Formula & Symmetry & observed & Functional & Remark & Result \\
\hline
Sr4Mn2O7 & #12 & - & r2SCAN meta-GGA & - & maximum on-site magnetic moment 2.96 μ_B; magnetization 0.00 T; lowest energy among non-FM spin configurations, referenced to FM -197 meV per magnetic atom \\
LaTh2C2 & #164 & - & r2SCAN+rVV10 & - & maximum on-site magnetic moment 0.07 μ_B; magnetization 0.08 T; magnitude of the spin polarization at the Fermi level 19 %; lowest energy among non-FM spin configurations, referenced to FM 9 meV per magnetic atom \\
ZrCl3 & #63 & - & r2SCAN+D4 & - & maximum on-site magnetic moment 0.21 μ_B; magnetization 0.00 T; lowest energy among non-FM spin configurations, referenced to FM -12 meV per magnetic atom \\
ScMnB4 & #191 & - & r2SCAN meta-GGA & - & maximum on-site magnetic moment 2.77 μ_B; magnetization 0.56 T; magnitude of the spin polarization at the Fermi level 24 %; lowest energy among non-FM spin configurations, referenced to FM 31.6 meV per magnetic atom \\
Ba2CoInO5 & #74 & - & r2SCAN+U & - & maximum on-site magnetic moment 2.70 μ_B; magnetization 0.00 T; lowest energy among non-FM spin configurations, referenced to FM -170 meV per magnetic atom \\
LiEuInS3 & #63 & - & r2SCAN+rVV10 & the magnetic order is undecided & maximum on-site magnetic moment 6.81 μ_B; magnetization 0.68 T; magnitude of the spin polarization at the Fermi level 89 %; lowest energy among non-FM spin configurations, referenced to FM 2 meV per magnetic atom \\
NbVF8 & Cmmm & - & r2SCAN+U & - & maximum on-site magnetic moment 1.43 μ_B; magnetization 0.00 T; lowest energy among non-FM spin configurations, referenced to FM -4 meV per magnetic atom \\
Ti2Ni & I4/mcm & - & r2SCAN meta-GGA & - & maximum on-site magnetic moment 0.04 μ_B; magnetization 0.03 T; magnitude of the spin polarization at the Fermi level 3 %; lowest energy among non-FM spin configurations, referenced to FM 0.0 meV per magnetic atom \\
HfMnSi & Pnma & - & r2SCAN meta-GGA & - & maximum on-site magnetic moment 3.05 μ_B; magnetization 0.00 T; magnitude of the spin polarization at the Fermi level 0.0 %; lowest energy among non-FM spin configurations, referenced to FM -64 meV per magnetic atom \\
CsNiO2 & I-42d & - & r2SCAN+U & - & maximum on-site magnetic moment 1.79 μ_B; magnetization 0.00 T; lowest energy among non-FM spin configurations, referenced to FM -278.9 meV per magnetic atom \\
LiFeCr2O8 & #81 & - & PBE0 & - & maximum on-site magnetic moment 3.80 μ_B; magnetization 0.00 T; lowest energy among non-FM spin configurations, referenced to FM -10 meV per magnetic atom \\
WOF2 & #46 & - & r2SCAN+rVV10 & - & maximum on-site magnetic moment 0.64 μ_B; magnetization 0.00 T; lowest energy among non-FM spin configurations, referenced to FM -123 meV per magnetic atom \\
Hf2CoH5 & #108 & - & r2SCAN meta-GGA & - & maximum on-site magnetic moment 0.87 μ_B; magnetization 0.20 T; magnitude of the spin polarization at the Fermi level 15 %; lowest energy among non-FM spin configurations, referenced to FM 7 meV per magnetic atom \\
CrTiF5 & #12 & CrTiF5 (phase not stated): saturation moment per atom 0.243 μB (4.2 K) & DFT (PBE) & - & maximum on-site magnetic moment 3.01 μ_B; magnetization 0.00 T; magnitude of the spin polarization at the Fermi level 0.0 %; lowest energy among non-FM spin configurations, referenced to FM -2 meV per magnetic atom \\
TlNiF6 & #2 & - & PBE+U & - & maximum on-site magnetic moment 1.08 μ_B; magnetization 0.10 T; lowest energy among non-FM spin configurations, referenced to FM 1 meV per magnetic atom \\
Cr3Ge & Pm-3n & - & r2SCAN meta-GGA & - & maximum on-site magnetic moment 2.05 μ_B; magnetization 0.00 T; magnitude of the spin polarization at the Fermi level 0.0 %; lowest energy among non-FM spin configurations, referenced to FM -74 meV per magnetic atom \\